DFT results

gaseous ReO3Br, name: bromotrioxorhenium
functional: ωB97X-D3(BJ)
Hirshfeld charge of the rhenium atom: 0.83 e
Hirshfeld charge q(O) per atom: -0.27 e
Hirshfeld charge of the bromine atom: -0.03 e

gaseous ReF6⁺, singlet, cation of: rhenium hexafluoride
functional: ωB97X-D3(BJ)
Hirshfeld charge of the rhenium atom: 1.19 e
Hirshfeld charge q(F) per atom: -0.03 e